Task: estimate the r²SCAN result for Ga4Co5Cr (No. 123).
Answer: near-Fermi-level density of states (DOS, window half-width ≈ 0.2 eV) 0.422 states/eV per atom, electron spin polarization in an energy window around EF 37.04 % and largest local spin magnetic moment μ_spin 1.621 μB

Q: What does GGA-PBEsol give for the (001) surface of Ti6CrGa5 (Immm) (18.0 Å film)?
A: The near-Fermi-level density of states (DOS, window half-width ≈ 0.2 eV) is 0.941 states/eV per atom.

Task: estimate the GGA-PBEsol result for a (100)-oriented film of Zn2LaMg2 (slab thickness of about 9 Å, indexed in the ordered cell, La atoms nearest the surface replaced with Sc).
Answer: near-Fermi-level density of states (DOS, window half-width ≈ 0.2 eV) 0.720 states/eV per atom

Q: What does r²SCAN give for the (100) surface of LaTeSe2O (No. 129) (6.2 Å thick film)?
A: The near-Fermi-level density of states (DOS, window half-width ≈ 0.2 eV) is 0.462 states/eV per atom.

Q: What does GGA-PBEsol give for In3Sc2Ca (No. 123)?
A: The near-Fermi-level density of states (DOS, window half-width ≈ 0.2 eV) is 0.745 states/eV per atom, the G_VRH is 23.16 GPa, the Young's modulus (Voigt–Reuss–Hill average) is 61.34 GPa, the elastic stiffness constant C11 is 64.80 GPa, the elastic stiffness constant C12 is 55.00 GPa and the elastic stiffness constant C13 is 54.09 GPa.

Q: What does GGA-PBEsol give for the (110) surface of SnCoTcTi (No. 216) (6.5 Å thick film)?
A: The near-Fermi-level density of states (DOS, window half-width ≈ 0.2 eV) is 1.011 states/eV per atom.

Q: What does rVV10 give for RuLaSi2 (No. 11)?
A: The near-Fermi-level density of states (DOS, window half-width ≈ 0.2 eV) is 0.426 states/eV per atom.

Task: estimate the GGA-PBEsol result for a (001)-oriented film of Hf4MgN5 (roughly 9 Å in thickness, corresponding to a {100} face of the cubic parent).
Answer: near-Fermi-level density of states (DOS, window half-width ≈ 0.2 eV) 0.169 states/eV per atom

Task: estimate the r²SCAN result for the (11-20) surface of NiPd2Ge4 (No. 166) (7.7 Å thick film).
Answer: near-Fermi-level density of states (DOS, window half-width ≈ 0.2 eV) 0.402 states/eV per atom

Q: What does GGA-PBEsol give for the (110) surface of MoRh (P4/mmm) (11.5 Å film)?
A: The near-Fermi-level density of states (DOS, window half-width ≈ 0.2 eV) is 0.874 states/eV per atom.

Task: estimate the GGA-PBEsol result for the (001) surface of Rb2CoF4 (I4/mmm) (20.5 Å film).
Answer: near-Fermi-level density of states (DOS, window half-width ≈ 0.2 eV) 0.753 states/eV per atom, electron spin polarization in an energy window around EF -100 % and largest local spin magnetic moment μ_spin 2.615 μB

Task: estimate the r²SCAN+rVV10 result for the (100) surface of BiAu2Y2 (No. 127) (11.8 Å thick film) (remark: doubtful).
Answer: near-Fermi-level density of states (DOS, window half-width ≈ 0.2 eV) 0.629 states/eV per atom

Task: estimate the HSE result for the (001) surface of Ag5Au6Ge (No. 71) (18.3 Å thick film).
Answer: near-Fermi-level density of states (DOS, window half-width ≈ 0.2 eV) 0.261 states/eV per atom

Q: What does optB88-vdW give for the (100) surface of Ga2Zr2Hf (No. 127) (10.8 Å thick film)?
A: The near-Fermi-level density of states (DOS, window half-width ≈ 0.2 eV) is 1.265 states/eV per atom.

Task: estimate the r²SCAN result for the (100) surface of In5Ti2 (No. 127) (14.9 Å thick film).
Answer: near-Fermi-level density of states (DOS, window half-width ≈ 0.2 eV) 0.816 states/eV per atom

Task: estimate the r²SCAN+SOC result for the (11-20) surface of InHf4C2Sb (No. 187) (6.7 Å thick film).
Answer: near-Fermi-level density of states (DOS, window half-width ≈ 0.2 eV) 0.504 states/eV per atom

Q: What does r²SCAN give for a (110)-oriented film of AgZrMg (slab thickness of about 12 Å, indexed in the ordered cell, Ag atoms nearest the surface replaced with Zn)?
A: The near-Fermi-level density of states (DOS, window half-width ≈ 0.2 eV) is 0.604 states/eV per atom.

Task: estimate the GGA-PBEsol result for the (101) surface of MoSi2-type PdTi2 (No. 139) (14.7 Å thick film).
Answer: near-Fermi-level density of states (DOS, window half-width ≈ 0.2 eV) 0.918 states/eV per atom

Task: estimate the rev-vdW-DF2 result for the (11-20) surface of YLaS2 (No. 166) (7.9 Å thick film).
Answer: near-Fermi-level density of states (DOS, window half-width ≈ 0.2 eV) 0.738 states/eV per atom

Task: estimate the GAM result for the (100) surface of SnNiSc (No. 62) (13.2 Å thick film).
Answer: near-Fermi-level density of states (DOS, window half-width ≈ 0.2 eV) 0.766 states/eV per atom

Task: estimate the r²SCAN result for the (001) surface of wolframite-type FeMoO4 (P2/c) (9.8 Å film).
Answer: near-Fermi-level density of states (DOS, window half-width ≈ 0.2 eV) 0.211 states/eV per atom, electron spin polarization in an energy window around EF -100 % and largest local spin magnetic moment μ_spin 3.728 μB

Task: estimate the HSE result for the (100) surface of AgVZr (No. 129) (10.7 Å thick film).
Answer: near-Fermi-level density of states (DOS, window half-width ≈ 0.2 eV) 0.708 states/eV per atom

Q: What does r²SCAN+D3(BJ)-ATM give for the (10-10) surface of Cu2Au3Zr3 (No. 189) (11.9 Å thick film)?
A: The near-Fermi-level density of states (DOS, window half-width ≈ 0.2 eV) is 0.882 states/eV per atom.

Task: estimate the GGA-PBEsol result for the (101) surface of Al4Cu2Fe (No. 139) (11.5 Å thick film).
Answer: near-Fermi-level density of states (DOS, window half-width ≈ 0.2 eV) 0.450 states/eV per atom